Simulation summary

PBEsol run on interfacial diffusion of P along the Ti-terminated Rh(111)–TiN(111) coincidence boundary, 16:13 surface unit cells, twist angle 13.9°, in-plane strain in TiN of -0.4% and -0.4% (remark: the same calculation in r2SCAN missed its lab check; an idealized interface; may depend on the cell's width) finished: energy change on segregation from the lowest-energy site in bulk Rh (negative if energetically favourable) = -0.64 eV
r2SCAN run on Sc diffusion along the Σ11 [1-10] symmetric tilt boundary with a (113) boundary plane in fcc Rh (remark: this method missed its lab check) finished: energy change on segregation from the lowest-energy site in bulk Rh (negative if energetically favourable) = -0.24 eV
RPBE run on lateral Mo transport along the coincidence interface of the (111) face of Rh with the Si-terminated (111) face of 3C-SiC, 4:3 surface unit cells, twist angle 30°, in-plane strain in SiC of 0.7% and 0.7% (remark: the same calculation in r2SCAN missed its lab check; an idealized interface) finished: energy change on segregation from the lowest-energy site in bulk Rh (negative if energetically favourable) = -0.08 eV
RPBE run on N diffusion along the coincidence interface of Rh(111) with Ta-terminated WC-type TaN(0001), matched at 16:13 surface cells, rotated by 13.9°, TaN strained by 1.5% and 1.5% (remark: the same calculation in r2SCAN missed its lab check; an idealized interface) finished: energy change on segregation from the lowest-energy site in bulk Rh (negative if energetically favourable) = -2.10 eV
PBEsol run on Ga transport along the coincidence interface of Rh(111) with α-Al2O3(0001), Al-terminated, 3:1 surface unit cells, twist angle 30°, in-plane strain in Al2O3 of -2.2% and -2.2% (remark: the same calculation in r2SCAN missed its lab check; an idealized interface; the cell's two interfaces act on each other across the thin layer) finished: energy change on segregation from the lowest-energy site in bulk Rh (negative if energetically favourable) = -0.30 eV